DFT results

- Ga2Al2BP5 in R3m, biaxial ε∥ = +1%, (10-10) plane: r2SCAN (remark: without LO-TO splitting) highest zone-center phonon frequency 698 cm-1
- FrKBr2 in R-3m: HSE06 theoretical band gap 5.09 eV
- BeCd4Se2Te3 in Cm: r2SCAN hole mass (harmonic mean over directions) 0.285 m_e
- NiO in R-3m, -2.25% strain along the [11-20] axis, no transverse cell relaxation: DD-PBE0 largest spin moment on one atom 1.406 μB; vs experiment: unstrained NiO (rhombohedral, R-3m): ordered moment = 2 μB (for Ni, neutron diffraction)
- Cs2PbBrI3 in Immm: LDA hole mass (harmonic mean over directions) 0.291 m_e
- MgMo2O4 in Fd-3m, pressurized to 12 GPa: PBEsol density of states within about 0.4 eV of the Fermi level 0.430 states/eV per atom
- Y2ScPt6Pd3 in C2/m, biaxial ε∥ = -0.75%, (010) plane: PET-MAD-S 1.6 (machine-learned potential) volume 16.7 Å³/atom
- Sr2CdO3 in I4/mmm: EV93 mean electronic relative permittivity 4.369, long-wavelength refractive index (mean over directions) 2.090
- GaAl4N5 in Imm2: mBEEF (remark: doubtful) hole mass (harmonic mean over directions) 0.903 m_e
- TiAl3N4 in Pm-3m: PET-OMAD-S (machine-learned potential) transverse speed of sound in a polycrystal 7.088 km/s, elastic Debye temperature 1132 K
- SiHF3 in Cmc21, pressurized to 6 GPa: SevenNet-0+D3(BJ) (machine-learned potential) (remark: without LO-TO splitting) highest zone-center phonon frequency 2673 cm-1
- RhCu in P4mm, constrained to the PtCu lattice: LDA theoretical band gap 0.00 eV
- CsScS2 in P63/mmc: LDA (remark: without LO-TO splitting) highest zone-center phonon frequency 370 cm-1
- RbAuH2 in R-3m: PBEsol mean electron effective mass 0.55 m_e
- RuAl7 in Cmmm: PBEsol (remark: without LO-TO splitting) highest zone-center phonon frequency 372 cm-1
- Cs2CaGeCl6 in Fm-3m: PBEsol hole mass (harmonic mean over directions) 0.986 m_e, shear modulus (Hill average) 15.01 GPa, Young's modulus (Hill average) 38.41 GPa, elastic constant C11 62.95 GPa, elastic constant C12 12.09 GPa
- HfSn4S6Se4 in P3m1, biaxial ε∥ = -0.75%, (0001) plane: DSH theoretical smallest direct gap 1.995 eV
- NbZnCu4 in F-43m: HSE06 Poisson's ratio (Hill average) 0.333, longitudinal speed of sound in a polycrystal 5.014 km/s, transverse speed of sound in a polycrystal 2.511 km/s, elastic Debye temperature 353.7 K
- HfTi2In3 in P-3m1: PET-OMat-S (machine-learned potential) volume 20.5 Å³/atom
- TaRhCoZn in I-4m2, pressurized to 20 GPa: optB86b-vdW density of states within about 0.2 eV of the Fermi level 0.354 states/eV per atom, mean Fermi velocity 5.427 10⁵ m/s
- Bi3InS6 in R3m: PET-MAD-S 1.6+D3(BJ) (machine-learned potential) formation energy -0.58 eV/atom
- Ga4AlAs3Sb2 in R3m, +1.2% biaxial strain in the (10-10) plane: r2SCAN lowest optical phonon at the zone centre (negative if imaginary) 39.38 cm⁻¹
- Mg4IrCu in I422: vdW-DF-cx volume 18.1 Å³/atom
- K2ThCu2S4 in C2/m, biaxial ε∥ = +0.5%, (100) plane: PBEsol (remark: without LO-TO splitting) highest zone-center phonon frequency 309 cm-1
- TiWMoIr in F-43m: HSE06 density of states within about 0.2 eV of the Fermi level 0.536 states/eV per atom, mean Fermi velocity 4.367 10⁵ m/s
- La2Co3Ge in R-3m: vdW-DF-cx density of states within about 0.2 eV of the Fermi level 0.728 states/eV per atom
- TiZrCu2 in P4mm: r2SCAN density 7.034 g/cm³, mean distance to the nearest neighbour 2.640 Å, lattice constant a 3.195 Å, lattice constant c 6.157 Å, mean distance from the Ti site to its 5 nearest neighbours 2.642 Å
- CrSn4 in Im-3m: HSE06 formation energy 0.16 eV/atom
- LiInTe2 in P-3m1, +1.5% uniaxial strain parallel to [11-20]: MS1 energy relative to the unstrained cell 0.738 meV/atom, uniaxial stress, positive in tension 0.640 GPa
- HfSn2 in I4/mcm: r2SCAN lowest optical phonon at the zone centre (negative if imaginary) 58.64 cm⁻¹
- Cr3N2 in R-3m, -2.4% uniaxial strain parallel to [1-100]: PBEsol density of states within about 0.2 eV of the Fermi level 0.721 states/eV per atom, energy relative to the unstrained cell 8.052 meV/atom, uniaxial stress, positive in tension -12.99 GPa
- BaPbZr2O6 in Imm2: DD-r2SCANH+SOC theoretical band gap 5.14 eV